DFT results

r2SCAN on HSE06 geometries predicts that the hydrogen–oxygen complex (H_i–O_N) in BN (boron nitride) [F-43m] (charge +1, spin 1/2, about C3v symmetry, nucleus: B with 4 N at 1.54 to 1.57 Å, 3.32 Å from the atom with the most spin, mean of 3 alike) (remark: this charge is never the stable one) has a ¹¹B quadrupolar coupling constant C_Q of -0.32 MHz and a spin density integrated over the atom's Voronoi cell of 0.017 electrons.